DFT results

DFT (r2SCAN) predicts that Ru$_3$Ir in P6$_3$/mmc has a magnetization M of 0.00 Bohr magnetons per atom.
r²SCAN+rVV10 gives ScAuGe in P6$_3$mc a magnetization M of 0.00 Bohr magnetons per atom.